{"formula": "Ba2Co2F11", "sg": "P32", "xc": "r²SCAN+U shifted to the HSE06 gap", "index of refraction at 589 nm for light polarized perpendicular to the c-axis": 1.58, "refractive index along the c axis at 589 nm": 1.63}
{"formula": "NaTl2NbSe4", "sg": "I-4", "xc": "r²SCAN+rVV10 shifted to the HSE06 gap", "index of refraction at 589 nm for light polarized perpendicular to the c-axis": 3.00, "refractive index along the c axis at 589 nm": 2.95}